At the r2SCAN+rVV10 level, CuGaP2S6 (monolayer, CuInP2S6-type) (uniform P reversal, clamped lattice, saddle-point structure) (remark: not checked against measurements) shows a Cu-S distance for Cu with 6 neighbors of 2.57 Å and a Ga-S distance for Ga with 6 neighbors of 2.51 Å.